Simulation summary

interfacial diffusion of Ge at the Ir(111)/α-quartz SiO2(0001) coincidence interface with O termination, matched at 13:4 surface cells, rotated by 13.9°, SiO2 strained by -0.4% and -0.4% by RPBE (remark: the same calculation in r2SCAN missed its lab check; an idealized interface; metastable, as the host can rebuild around the defect) → energy of the Ge interstitial or interstitialcy above the most stable state of Ge there 0.08 eV